According to LDA (VWN), Pd4Cu5 intermetallic (space group I4/mmm) has a DOS within ~0.2 eV of EF of 0.558 states/eV per atom.
At the DFT-HSE06 level, the cadmium mercury zinc telluride Cd4HgZnTe6 (space group P3m1) (under uniaxial strain of +1% in the [0001] direction) shows a volume per atom of 34.4 Å³ per atom.
At the r²SCAN+D3(BJ)+SOC level, the barium niobium oxide Ba2Nb5O9 (space group P4/mmm) ((100) in-plane biaxial strain of +0.75%) shows a DOS within ~0.4 eV of EF of 0.177 states/eV per atom, an energy relative to the unstrained structure of 1.969 meV/atom and an average in-plane stress (σxx + σyy)/2 (tensile > 0) of 3.110 GPa.
According to DFT-HSE06, the aluminum oxide AlO (space group Imm2) ((010) in-plane biaxial strain of -2%) has a computed smallest valence-to-conduction band gap at the same k-point of 3.161 eV, a reciprocal of the direction-averaged inverse hole effective mass of 1.207 m_e, an energy relative to the unstrained structure of 10.14 meV/atom and an average in-plane stress (σxx + σyy)/2 (tensile > 0) of -5.496 GPa.
According to DFT-PBEsol, Fe3Al2Sn intermetallic (space group P-3m1) has a lowest zone-center optical phonon frequency (negative if imaginary) of 158.3 cm^-1.
At the RPA@r²SCAN level, the vanadium nitride V4N3 (space group R-3m) shows an enthalpy of formation of -0.98 eV atom⁻¹.
At the DFT-r2SCAN level, NiPtRu6 intermetallic (space group P4/nmm) shows a calculated density of 13.27 g/cc, a mean NN distance of 2.631 angstrom, a length of lattice vector a of 3.769 angstrom, a unit cell dimension c of 15.16 angstrom and a mean distance between the ruthenium site and the 12 closest atoms of 2.670 angstrom.
According to DFT-PBEsol, Bi2 Ge2 O7 (space group Fd-3m) (under uniaxial strain of +1.2% in the [001] direction) (remark: doubtful) has a reciprocal of the direction-averaged inverse hole effective mass of 2.587 m_e.
At the DFT-PBEsol level, Ag2 Ge1 Hg1 O1 S1 Te2 (space group P1) shows a length of lattice vector a of 5.189 angstrom, a lattice parameter b of 5.952 angstrom, a unit cell dimension c of 6.898 angstrom, a calculated density of 7.119 g/cc, a mean NN distance of 2.292 angstrom and a shortest bond length from Ag to its first coordination sphere of 2.434 angstrom.
At the AM05 level, V2Pd3Pt3 intermetallic (space group Pmmm) shows a total magnetic moment per atom of 0.07 μ_B/atom.
According to DFT-HSE06, Pd7Cu intermetallic (space group Fmmm) has an enthalpy of formation of -0.05 eV atom⁻¹.
At the DFT-PBEsol level, the cadmium tin oxide CdSnO2 (space group I-42d) (lattice parameters set to CdZnO2 values) shows a DOS within ~0.2 eV of EF of 0.264 states/eV per atom.
At the DFT-HSE06 level, F6 In1 Sb1 (space group R-3) (remark: doubtful: two programs disagree under PBEsol) shows a computed band gap Eg of 4.49 eV.
According to PET-MAD-S 1.6+D3(BJ) (machine-learned potential), Po3Sb2 (space group R-3m) has an enthalpy of formation of 0.01 eV atom⁻¹.
According to AM05, FeSn8 intermetallic (space group P-62m) has an enthalpy of formation of 0.01 eV atom⁻¹.
At the optB88-vdW+SOC level, Au2CoSn intermetallic (space group F-43m) shows a DOS within ~0.2 eV of EF of 0.876 states/eV per atom, a maximum atom-resolved spin moment of 1.079 μB and a maximum absolute m_orb over all atomic sites of 0.136 μB.
According to r²SCAN+D3(BJ), Mo3 S2 Se6 W1 (space group P3m1) has an energy at which optical absorption first reaches 10 per micrometre of 1.856 eV, a reflectivity at 589 nm of 42.08 %, a n(589 nm) of 4.572, an Im(ñ) at 589 nm of 0.726, a n(193 nm) of 1.553 and an Im(ñ) at 193 nm of 2.381.
According to DFT-r2SCAN, As1 In1 Pb1 Se1 (space group R3m) (remark: doubtful: the cell is unstable against strain in DFT) has a C11 of 49.95 GPa, a C12 of 36.52 GPa, a C13 of 28.84 GPa, a C33 of 56.55 GPa and a C44 of -29.10 GPa.
At the DFT-r2SCAN level, Rb2Sb2SSe3 (space group P1) shows a transverse elastic wave velocity in the polycrystal of 1.228 km/s and an elastic-constant Debye temperature TD of 123.9 K.
At the DFT (LDA) level, TiSSe (space group Cc) (remark: doubtful: it includes the strain energy of another functional's geometry) shows an energy relative to the I212121 ordering of -0.944 meV/atom.
At the HSE06+D3 level, Ag1 C1 N1 (space group R3m) (+1% equibiaxial strain in (11-20), other strain components zero) shows a computed smallest valence-to-conduction band gap at the same k-point of 5.319 eV, a reciprocal of the direction-averaged inverse hole effective mass of 1.571 m_e, an energy relative to the unstrained structure of 1.975 meV/atom and an average in-plane stress (σxx + σyy)/2 (tensile > 0) of 1.708 GPa.
At the BLYP level, V2MoFe intermetallic (space group Fm-3m) shows a ν_VRH of 0.310, a polycrystalline longitudinal sound velocity of 6.489 km/s, a transverse elastic wave velocity in the polycrystal of 3.405 km/s and an elastic-constant Debye temperature TD of 475.2 K.
According to DFT (LDA), MnFe2Al4 intermetallic (space group R-3m) (under 5 GPa) (remark: doubtful) has a DOS within ~0.4 eV of EF of 0.498 states/eV per atom and a maximum atom-resolved spin moment of 2.574 μB.
At the vdW-DF2 level, Ti2FeIr2PdZnGa (space group I212121) (+2.4% uniaxial strain along [100], other dimensions held) shows a DOS within ~0.4 eV of EF of 0.398 states/eV per atom, a spin polarization ratio near the Fermi energy of 13.46 % and a maximum atom-resolved spin moment of 0.408 μB.
According to DFT (LDA), the neptunium telluride NpTe (space group Fm-3m) has a DOS within ~0.2 eV of EF of 4.514 states/eV per atom, an average vF of 0.768 10⁵ m/s, a spin polarization ratio near the Fermi energy of 89.10 %, a polycrystalline shear modulus in the Voigt-Reuss-Hill approximation of 31.77 GPa, a VRH-averaged elastic modulus E of 83.40 GPa and a C11 of 219.2 GPa.
At the HSE06+D3(BJ) level, C6 N6 Te3 (space group P2_1/m) shows a reciprocal of the direction-averaged inverse hole effective mass of 0.626 m_e.
According to PET-OMat-S (machine-learned potential), Mg7 S5 Se1 Te1 (space group R3m) has a lowest zone-center optical phonon frequency (negative if imaginary) of 26.87 cm^-1.
According to PET-MAD-S 1.6 (machine-learned potential), SrLaAgZn intermetallic (space group Cm) has a transverse elastic wave velocity in the polycrystal of 1.404 km/s and an elastic-constant Debye temperature TD of 152.9 K.
At the DFT-r2SCAN level, In1 Nb1 O8 P2 (space group C2/m) (under 6 GPa) shows an energy at which optical absorption first reaches 10 per micrometre of 1.226 eV, a n(193 nm) of 1.717 and an Im(ñ) at 193 nm of 0.764.
At the SevenNet-0 (machine-learned potential) level, Fe5 Ge1 Si2 (space group I4/mmm) shows a volume per atom of 11.2 Å³ per atom.
At the DFT-r2SCAN level, Cd5Hg3S8 (space group P3m1) (P3m1 order with 12% unlike pairs) shows a calculated density of 5.728 g/cc, a mean NN distance of 2.555 angstrom, a length of lattice vector a of 4.181 angstrom and a unit cell dimension c of 27.20 angstrom.
At the DFT-PBEsol level, the niobium gold carbide Nb2AuC (space group P6_3/mmc) ((11-20) in-plane biaxial strain of +1%) shows a volume per atom of 14.8 Å³ per atom.